First-principles data

compound; symmetry; theory; result
Nb₂O₅; Pmmn; r2SCAN+D3(BJ); highest zone-centre vibration of the computed cell 984.8 cm⁻¹
NaZrO₃; C2/m; hybrid DFT (HSE06); highest zone-centre vibration of the computed cell 1019 cm⁻¹
K₄Na₂Li₂Te₃Se; Fmm2; DFT (r2SCAN); "highest zone-centre vibration of the computed cell 282.6 cm⁻¹; energy of mixing from K2NaLiTe2 and K2NaLiSe2 in the P-4m2 structure 8.082 meV/atom"
Sc₂PN; P4/mmm; PET-OMat-S (machine-learned potential); highest zone-centre vibration of the computed cell 436.9 cm⁻¹
CsAcSe2; R-3m; DFT (r2SCAN); highest zone-centre vibration of the computed cell 145.9 cm⁻¹
Sc8Li3Mg; Cm; SevenNet-l3i5 (machine-learned potential); highest zone-centre vibration of the computed cell 311.9 cm⁻¹
BeCdSeTe; Cc; DFT (r2SCAN); "highest zone-centre vibration of the computed cell 472.6 cm⁻¹; energy of mixing from Be2SeTe and Cd2SeTe in the I-42d structure 22.48 meV/atom"
AlGa₂PSb₂; Cm; PET-OMat-S (machine-learned potential); highest zone-centre vibration of the computed cell 332.3 cm⁻¹
MgZn₃S₂Se₂; C2; DFT (PBEsol); "highest zone-centre vibration of the computed cell 352.9 cm⁻¹; energy of mixing from Mg2SSe and Zn2SSe in the I-42d structure 9.272 meV/atom"
CsRbLi₄AsP; Pmm2; hybrid DFT (HSE06); "highest zone-centre vibration of the computed cell 461.9 cm⁻¹; energy of mixing from CsRbLi4As2 and CsRbLi4P2 in the Pmm2 structure 2.223 meV/atom"
gahnite (ZnAl₂O₄); -; DFT (r2SCAN); highest zone-centre vibration of the computed cell 780.8 cm⁻¹
Y3InCu4O8; R-3m; DFT (r2SCAN); "highest zone-centre vibration of the computed cell 673.2 cm⁻¹; energy of mixing from YCuO2 and InCuO2 in the R-3m structure 20.35 meV/atom"